orthorhombic TiNb2VN4 (titanium niobium vanadium nitride) [Pmm2, No. 25] by DFT-HSE06 -> density of states within about 0.2 eV of the Fermi energy 0.327 states/eV per atom